We ran RPBE//rev-vdW-DF2 on the reaction Ru(C2H5)Cp(CO)2* → Ru(C2H4)Cp(CO)2* + H* on Ru(10-15) precovered with 8.9 NH per nm² (1.69 nm² cell) and found that its energy of the transition state relative to the gas-phase reactant is 2.30 eV. When the surface reaction SiH2Br2_ads → SiH2Br_ads + Br_ads on C54-type TiSi2(131) terminated by both Si and Ti atoms (axis convention a < b < c) is calculated with optB88-vdW//rev-vdW-DF2 (remark: the same calculation in rev-vdW-DF2 missed its lab check; it probably has a faster way to split), the energy of the transition state relative to the gas-phase reactant is -1.88 eV. When the surface reaction Ir(acac)(CO)2* → Ir(CH3C(O)CC(CH3)O)(CO)2* + H* on the Ir(111) surface carrying 11.2 preadsorbed Al per square nanometre (1.61 nm² cell, acac: acetylacetonate) is calculated with rev-vdW-DF2 (remark: this method missed its lab check on clean surfaces' barriers; the barrier may be far too high, as the path may not begin at the reactant's lowest pose; the surface itself rearranges; the search may have missed a lower arrangement of the layer; the barrier may be too low, as DFT didn't follow the whole path), the energy of the transition state relative to the gas-phase reactant is -2.64 eV. We ran r2SCAN+rVV10//rev-vdW-DF2 on the reaction AlH3(N(CH3)3)* → AlH3* + N(CH3)3* on Rh(111) precovered with 1.3 hfac per nm² (1.57 nm² cell, hfac: hexafluoroacetylacetonate) (remark: the same calculation in rev-vdW-DF2 missed its lab check on clean surfaces' barriers; only an estimate, as no saddle converged; the slab's lower magnetic state isn't used) and found that its energy of the transition state relative to the gas-phase reactant is -2.27 eV. When HCOOH(ads) → HCO(ads) + OH(ads) on I-covered Mo(321), initial I coverage 5.4 atoms nm⁻² (1.11 nm² cell) is calculated with rev-vdW-DF2 (remark: this method missed its lab check on clean surfaces' barriers; the layer rearranges into a higher form than its reference, and a lower one may exist; any barrier to entering the layer is left out), the energy of the transition state relative to the gas-phase reactant is -0.15 eV.